Calculated properties

Formula, Symmetry, Method, Result
FePtSe4 (iron platinum selenide), "C2/m, monoclinic", r2SCAN+rVV10, avg. Bader vol. (Fe) 10.5 Å3; avg. Bader vol. (Pt) 17.6 Å3; avg. Bader vol. (Se) 23.3 Å3
Ag2TeO4, C2/m, DFT (r2SCAN), Te–O nearest-neighbor distance 1.86 Å; Ag–O nearest-neighbor distance 2.22 Å
Ag2TeSeS2, "Cc, monoclinic", DFT (r2SCAN), electron effective mass 0.51 m_0
CrTiIrO6 (chromium titanium iridium oxide), "P42nm, tetragonal", r2SCAN+U, average partial charge on chromium by Bader partitioning 1.97 e; average partial charge on titanium by Bader partitioning 2.41 e; average partial charge on iridium by Bader partitioning 2.06 e; average partial charge on oxygen by Bader partitioning -1.07 e
MgCoMn3O8, R-3m, r2SCAN+U, Co quadrupolar coupling constant CQ (absolute value) 99.9 MHz; highest ν_NQR(Co) 19.8 MHz; Vzz(Mn) 3.17 ×10²¹ V/m²; asymmetry parameter of the electric field gradient at Mn 0.41; Mn quadrupolar coupling constant CQ (absolute value) 25.3 MHz; highest ν_NQR(Mn) 7.36 MHz
Rb2Ag2ZrS4 (rubidium silver zirconium sulfide), "C222, orthorhombic", r2SCAN+rVV10, energy above the ground-state hull 17 meV atom⁻¹; cohesive energy per atom 4.11 eV per atom; mass density 4.15 g/cm³
TlCu2SnCl8 (thallium copper tin chloride), "P-1, triclinic", r2SCAN+U+rVV10, average volume per atom 25.4 Å^3/atom
Sr2Mn(CO3)F5, "P21/c, monoclinic", r2SCAN+U, per-atom electron population of the occupied F(2p) states 5.7; centroid of the occupied F 2p PDOS (E_VBM = 0) -3.88 eV